Computed values

transition-state theory on RPBE with PBEsol's prefactor run on isolated Hf adatom at the B-type step (triangular microfacet) on Ti(0001) (remark: the same calculation in r2SCAN+rVV10 missed its lab check on barriers; the adatom is metastable, as it's lower once it enters or rearranges the surface; the prefactor is assumed, and may be tenfold off) finished: step-down rate per path via exchange with a step-edge atom at 25 °C = 190000 s⁻¹, step-down rate per path via exchange with a step-edge atom at 100 °C = 4.8e+06 s⁻¹, step-down rate per path via exchange with a step-edge atom at 250 °C = 1.8e+08 s⁻¹, step-down rate per path via exchange with a step-edge atom at 400 °C = 1.4e+09 s⁻¹